Calculated properties

Calculations on Fe2RhIr6 (P-1) with r²SCAN yield a ΔE_f of 0.0 eV atom⁻¹.
Calculations on Ta3NbW2 (No. 123) with r²SCAN yield a mean atoms-in-molecules (AIM) charge on Ta of 0.46 e, a mean atoms-in-molecules (AIM) charge on Nb of 0.13 e and a mean atoms-in-molecules (AIM) charge on W of -0.75 e.
With r²SCAN, we obtain for Lu3Pd5 (Cmcm) an ε″ (interband, 3 eV) of 11 and an ε″ (interband, 5 eV) of 7.6.
Calculations on BiAl(PO4)2 (No. 12) with r²SCAN yield a hole effective mass along b of 1.2 m_0, a m*_h (18° off [10−1]) of 2.2 m_0 and a m_h at 22° to the (001) plane normal of 11 m_0.
Calculations on SrMgSF2 (No. 99) with r2SCAN shifted to the HSE06 gap yield a n_o(589 nm) of 1.82 and a refractive index along the c axis at 589 nm of 1.77.
Calculations on KTlBaF6 (No. 163) with r²SCAN yield a Ba 5p electron count per atom (filled states) of 5.9, a barycentre of the filled part of the Ba 5p band referenced to the valence band edge E_v of -8.59 eV, a F 2p electron count per atom (filled states) of 5.7 and a barycentre of the filled part of the F 2p band referenced to the valence band edge E_v of -1.01 eV.
With r2SCAN+rVV10, we obtain for BaAgAuGeS4 (C2) a modulus of rigidity of 15.4 GPa, an elastic modulus (E) of 41.1 GPa, a Poisson coefficient of 0.34, a ρ_calc of 5.56 g/cm3, a bulk modulus B of 38.2 GPa and a universal anisotropic index of 1.2.
Calculations on Ti2Fe12P7 (No. 174) with r²SCAN yield a modulus of rigidity of 114 GPa, an elastic modulus (E) of 281 GPa, a Poisson coefficient of 0.24, a ρ_calc of 6.82 g/cm3, a bulk modulus B of 179 GPa and a universal anisotropic index of 0.05.
Calculations on C10H10O7 (No. 2) with r2SCAN+rVV10 yield a ΔE_f of -0.6 eV atom⁻¹.
Calculations on K2Si2O5 (potassium disilicate) (No. 9) with r²SCAN yield a minimum Si–O interatomic distance of 1.56 Å and a minimum K–O interatomic distance of 2.58 Å.
Calculations on Tl4HgU3O12 (No. 229) with HSE06 yield a calculated band gap E_g of 2.8 eV.
With r²SCAN, we obtain for Ca2AuZn7 (P-4m2) an ε″ (interband, 0.5 eV) of 121, an ε″ (interband, 0.75 eV) of 56, an ε″ (interband, 1 eV) of 27, an ε″ (interband, 1.25 eV) of 19, an ε″ (interband, 1.5 eV) of 19 and an ε″ (interband, 2 eV) of 9.1.
Calculations on CaLaNi4 (No. 216) with r²SCAN yield a volume of 16 Å3/atom.
Calculations on K3Ag3ZnF8 (R-3m) with HSE06 yield a calculated band gap E_g of 3.9 eV.
With r²SCAN, we obtain for tin-119 Mössbauer spectra of Pd15Sn4Te (No. 123) an average Mössbauer isomer shift (IS) referenced to CaSnO3 or SnO2 of 1.69 mm/s.
Calculations on cubic Laves phase NbCo2 with r²SCAN yield a plasma frequency of 3.32 eV, a Fermi-surface rms average of v_F of 2.89 ×10⁵ m/s, a resistivity–mean free path product (ρλ) of 14.0 ×10⁻¹⁶ Ω m² and a current spin polarization of 20 %.